Computed values

MnNiV2O7 in C2, -3% uniaxial strain along [001] | MACE-MPA-0 (machine-learned potential) (remark: not the ground state) | strain energy E_s: 3.693 meV/atom | uniaxial stress (tension positive): -2.965 GPa
In2SeS in P-6m2, +1% biaxial strain in the (0001) plane | DFT-LDA | strain energy E_s: 1.113 meV/atom | mean in-plane stress (negative in compression): 0.891 GPa
F6InSb in C2/m, [100] axis strained uniaxially by +1.5% | GGA-PBEsol | strain energy E_s: -0.081 meV/atom | uniaxial stress (tension positive): 0.304 GPa
Zn2Ge2PAs3 in P1, +2% uniaxial strain along [100] | r²SCAN | strain energy E_s: 3.033 meV/atom | uniaxial stress (tension positive): 2.239 GPa
ordered HgSe0.8Te0.2 in R3m, ε_biax = -1.5% in the (0001) plane | r²SCAN | strain energy E_s: 3.433 meV/atom | mean in-plane stress (negative in compression): -1.172 GPa
AuCu7Pt in Imm2, (100) plane strained biaxially by +2.4%, remaining dimensions unchanged | EAM (force field) | strain energy E_s: 8.722 meV/atom | mean in-plane stress (negative in compression): 4.483 GPa
Rh3TiZr2 in Immm, [001] axis strained uniaxially by +1.5% | PET-OMat-S (machine-learned potential) | strain energy E_s: 1.715 meV/atom | uniaxial stress (tension positive): 2.071 GPa
H6RhY in R-3m, [0001] axis strained uniaxially by -1% | GGA-PBEsol | strain energy E_s: 0.269 meV/atom | uniaxial stress (tension positive): -1.101 GPa
CZGSe in Pmn21, (100) plane strained biaxially by +1.6%, remaining dimensions unchanged | vdW-DF2 | strain energy E_s: 4.092 meV/atom | mean in-plane stress (negative in compression): 1.615 GPa
ordered Mg0.25Hg0.75Se in Pc, [001] axis strained uniaxially by +2% | r²SCAN | strain energy E_s: 1.503 meV/atom | uniaxial stress (tension positive): 0.862 GPa
Nb12O33W in C2, ε_biax = -1% in the (100) plane | SevenNet-0 (machine-learned potential) | strain energy E_s: 1.813 meV/atom | mean in-plane stress (negative in compression): -1.990 GPa
IrPtGe2Si2 in R-3m, +1.2% biaxial strain in the (0001) plane | GGA-PBEsol (remark: doubtful) | strain energy E_s: 2.285 meV/atom
Hg3S2Se in P63mc, ε_biax = +2% in the (0001) plane | DFT-LDA | strain energy E_s: 5.285 meV/atom | mean in-plane stress (negative in compression): 1.636 GPa
AgPS in Pnma, [010], [100] shear strain component = +4.5% | PET-OMAD-S (machine-learned potential) | strain energy E_s: 1.155 meV/atom | tangential stress: 0.373 GPa
ZrIr6Al in P4/mmm, -1% uniaxial strain along [001] | PET-MAD-S 1.6 (machine-learned potential) | strain energy E_s: 1.210 meV/atom | uniaxial stress (tension positive): -2.567 GPa
FeMgSc2 in P4/mmm, ε_biax = +2% in the (001) plane | SevenNet-0 (machine-learned potential) | strain energy E_s: 4.688 meV/atom | mean in-plane stress (negative in compression): 1.811 GPa
TaPd7 in I4/mmm, +3% biaxial strain in the (110) plane | SevenNet-0 (machine-learned potential) | strain energy E_s: 17.51 meV/atom | mean in-plane stress (negative in compression): 5.867 GPa
pyrochlore indium germanate, (111) plane strained biaxially by +1.5%, remaining dimensions unchanged | PET-OMAD-S (machine-learned potential) | strain energy E_s: 6.262 meV/atom | mean in-plane stress (negative in compression): 6.104 GPa
ordered Ba0.5Sr0.5Bi2O6 in C2/m, ε_biax = +0.8% in the (001) plane | PET-OMat-S (machine-learned potential) | strain energy E_s: 0.543 meV/atom | mean in-plane stress (negative in compression): 0.646 GPa
Al3La2Pd4Si in P-4m2, ε_biax = +1.6% in the (100) plane | r²SCAN | strain energy E_s: 4.795 meV/atom | mean in-plane stress (negative in compression): 2.587 GPa
tellurium in P3121, +2.4% strain along [0001], no Poisson relaxation | r2SCAN-L | strain energy E_s: 3.488 meV/atom | uniaxial stress (tension positive): 1.306 GPa
BiCd4Na4P2Sb in Pm, [100], [010] shear strain component = +2.25% | BEEF-vdW | strain energy E_s: 0.712 meV/atom | tangential stress: 0.370 GPa
ordered Mg0.2Zn0.8S0.2Te0.8 in I-4m2, +4.5% strain along [110], no Poisson relaxation | SevenNet-0 (machine-learned potential) | strain energy E_s: 10.13 meV/atom | uniaxial stress (tension positive): 2.503 GPa
Ag2Al in Cmmm, -0.5% uniaxial strain along [010] | EAM (force field) (remark: doubtful: it relaxed to a cell whose proportions differ from the given one's by over 8%) | strain energy E_s: 0.072 meV/atom | uniaxial stress (tension positive): -0.276 GPa